Calculated properties

| Formula | Functional | Result |
|---|---|---|
| Al(CH$_{3}$) on the Al-terminated (10$\bar{1}$1) surface of Ni$_{2}$Al$_{3}$ | rev-vdW-DF2 | shortest bond from adsorbate Al to surface Al 2.61 Å; internal Al-C bond length of the adsorbate 1.98 Å; internal C-H bond length of the adsorbate 1.10 Å |
| atomic Al adsorbed on Al-terminated D023-ZrAl3(110) | rev-vdW-DF2 | shortest bond from adsorbate Al to surface Al 2.62 Å |